Computed values

monoclinic MnCo3As4 (space group P2/m, monoclinic) was studied in r²SCAN, where its nearest neighbours (Co–As) equals 2.34 Å and its nearest neighbours (Mn–As) equals 2.55 Å.
Within r2SCAN+rVV10, P (space group P2/m) is found to have an electron mass (at 5° from [10−1]) of 0.056 m_e, an electron mass (at 8° from [101]) of 0.18 m_e and an electron mass (along b) of 1.2 m_e. Experimentally, P (black phosphorus, Cmce) has an electron mass of 0.362 m_e (single crystal, cyclotron mass, field perpendicular to ab plane, 1.3-3.2 meV, cyclotron resonance).
Within r²SCAN, tetragonal GdOs2GeSi (space group I4mm, tetragonal) is found to have an interband ε2 (3 eV) of 10 and an interband ε2 (5 eV) of 9.7.
KBiCd2F8 (space group Pmmm) was studied in r²SCAN, where its electron effective mass equals 0.88 m_e.
hexagonal Y3PtGa3Si2 (space group P-62m, hexagonal) was studied in r²SCAN, where its unscreened plasma energy of free electrons equals 3.47 eV, its least unscreened plasma energy over polarisations equals 3.16 eV, its lowest plasmon equals 14.98 eV, its sunlight absorbed by an opaque piece equals 48 %, its daylight through a 10 nm film equals 20 % and its width of hyperbolic range equals 0.00 eV.
tetragonal Hf5Co2Ir (space group I4/mcm, tetragonal) was studied in r²SCAN, where its interband ε2 (3 eV) equals 16 and its interband ε2 (5 eV) equals 9.7.
Within r²SCAN, hexagonal Ti2PdAuAl2 (space group P-6m2, hexagonal) is found to have an interband ε2 (3 eV) of 9.8 and an interband ε2 (5 eV) of 12.
Within r²SCAN, hexagonal ScRhGe (space group P-62m, hexagonal) is found to have an absorption of a small sphere in water (400 to 700 nm) of 14 μm²/μm³ and an absorption of a small sphere in water (700 to 1350 nm) of 5.5 μm²/μm³.
Within r²SCAN, the 119Sn Mössbauer spectrum of tetragonal SrPdSn2Si (space group I4mm, tetragonal) is found to have an isomer shift against CaSnO3 or SnO2 (Sn) of 2.18 mm/s, a quadrupole splitting (Sn) of -1.36 mm/s, a field gradient Vzz (Sn) of 15.6 ×10²¹ V/m² and a field gradient's asymmetry (Sn) of 0.60.
Within r2SCAN+rVV10, orthorhombic BaSrZn3 (space group Cmcm, orthorhombic) is found to have a bulk modulus of 21 GPa.
orthorhombic Pu4C2Cl5 (space group Immm, orthorhombic) was studied in r²SCAN, where its formation energy equals -1.7 eV/atom.
tetragonal LaUO2Cl2 (space group P4mm, tetragonal) was studied in r2SCAN+U, where its volume equals 19 Å³/atom.
tetragonal Rb2BaSnO4 (space group I-4, tetragonal) was studied in r²SCAN, where its calculated band gap equals 3.0 eV.
orthorhombic Zr3AgO (space group Cmcm, orthorhombic) was studied in r²SCAN, where its mean interband ε2 from 800 to 2500 nm equals 29.
monoclinic BaPb(CO3)2 (space group C2/c, monoclinic) was studied in r2SCAN with spin–orbit coupling, where its valence spin splitting equals 0.00 meV, its valence spin splitting coefficient α equals 0.00 eV Å, its conduction spin splitting equals 0.00 meV and its conduction spin splitting coefficient α equals 0.00 eV Å.
rhombohedral SrRh2Ir (space group R-3m, rhombohedral) was studied in r²SCAN, where its magnetisation equals 0.041 T and its spin polarisation at Fermi level equals -18 %.
MgAu5Ge (space group P4/mmm) was studied in r²SCAN, where its electrons per atom (filled shells, Au 5d) equals 9.7, its band centre from the Fermi level (filled shells, Au 5d) equals -4.65 eV, its electrons per atom (filled shells, Ge 4s) equals 1.7, its band centre from the Fermi level (filled shells, Ge 4s) equals -8.92 eV, its electrons per atom (filled shells, Ge 4p) equals 3.1 and its band centre from the Fermi level (filled shells, Ge 4p) equals -4.19 eV.
ScNi4Zn8 (space group I4/mmm) was studied in r²SCAN, where its volume equals 13 Å³/atom.
monoclinic Li2NiTiO4 (space group P2/m, monoclinic) was studied in r2SCAN+U, where its largest spin moment within a sphere equals 1.67 μB.
Ca4In3Si (space group Pmm2) was studied in r²SCAN, where its permittivity at 633 nm (ε1) equals 0.50 and its permittivity at 633 nm (ε2) equals 19.
Within r2SCAN+rVV10, monoclinic Cs2Ag2ThS4 (space group C2/m, monoclinic) is found to have a field gradient Vzz (Cs) of -6.94 ×10²¹ V/m², a field gradient's asymmetry (Cs) of 0.12, a quadrupole coupling size (Cs) of 0.575 MHz, a highest NQR line (Cs) of 0.123 MHz, a field gradient Vzz (Ag) of -1.76 ×10²¹ V/m² and a field gradient's asymmetry (Ag) of 0.38.
Within r²SCAN, cubic TiMnRuSb (space group F-43m, cubic) is found to have an electron density of states mass of 1.3 m_e, an effective density of conduction states at 300 K of 3.5e+19 per cm³, a distance to the next conduction band of 0.30 eV, a hole mass of 0.45 m_e, a hole density of states mass of 0.91 m_e and an effective density of valence states at 300 K of 2.2e+19 per cm³.
Within r2SCAN+U+rVV10 shifted to the HSE06 gap, triclinic Rb2CoMnBr6 (space group P-1, triclinic) is found to have a refractive index at long wavelengths of 1.91, an electronic permittivity of 3.63, a refractive index at 589 nm of 1.96, a birefringence at long wavelengths of 0.005, a birefringence at 589 nm of 0.009 and a Abbe number of 20.
Within r2SCAN+rVV10, Sc2OBr3 (space group C2/m) is found to have a field gradient Vzz (O) of -0.70 ×10²¹ V/m², a field gradient's asymmetry (O) of 0.46, a quadrupole coupling size (O) of 0.431 MHz and a highest NQR line (O) of 0.125 MHz.
Cs4BeBi2 (space group R-3m) was studied in HSE, where its calculated least direct gap equals 1.43 eV, its calculated band gap with spin-orbit coupling equals 0.95 eV and its calculated least direct gap with spin-orbit coupling equals 0.95 eV.
Sr2Ca2Sb2S (space group I4/mmm) was studied in r2SCAN+rVV10, where its elastic constant (C11) equals 102 GPa, its elastic constant (C12) equals 9.4 GPa, its elastic constant (C13) equals 14.2 GPa, its elastic constant (C33) equals 97.1 GPa, its elastic constant (C44) equals 20.4 GPa and its elastic constant (C66) equals 22.0 GPa.
Within r²SCAN, tetragonal Ni4Zn5 (space group I4/mmm, tetragonal) is found to have an elastic constant (C11) of 275 GPa, an elastic constant (C12) of 69.2 GPa, an elastic constant (C13) of 131 GPa, an elastic constant (C33) of 206 GPa, an elastic constant (C44) of 84.3 GPa and an elastic constant (C66) of 25.2 GPa.
orthorhombic BaScTe3 (space group Pnma, orthorhombic) was studied in r2SCAN+rVV10, where its electrons per atom (filled shells, Ba 5p) equals 6.0, its band centre from the Fermi level (filled shells, Ba 5p) equals -12.76 eV, its electrons per atom (filled shells, Sc 3d) equals 1.7, its electrons per atom (filled shells, Te 5s) equals 1.8, its band centre from the Fermi level (filled shells, Te 5s) equals -10.11 eV and its electrons per atom (filled shells, Te 5p) equals 4.8.
Within r2SCAN+rVV10, monoclinic YInTe2 (space group C2/m, monoclinic) is found to have a shear modulus of 13.5 GPa, a Young's modulus of 34.9 GPa, a Poisson ratio of 0.29, a density of 5.53 g/cm³, a hydrostatic bulk modulus of 26.9 GPa and a universal anisotropy index of 2.1.
Within r2SCAN+rVV10, C20H20N6O8Zn (space group P-1) is found to have an elastic constant (C24) of -0.3 GPa, an elastic constant (C25) of 4.6 GPa, an elastic constant (C26) of -3.2 GPa, an elastic constant (C34) of -9.3 GPa, an elastic constant (C35) of 45.0 GPa and an elastic constant (C36) of -7.5 GPa.
Within HSE, monoclinic Cu2TiS3 (space group C2/m, monoclinic) is found to have a calculated band gap of 1.0 eV.
Within r²SCAN, orthorhombic Mg3Pd4Pt3P2 (space group Cmmm, orthorhombic) is found to have a states at the Fermi level of 0.29 per eV per atom.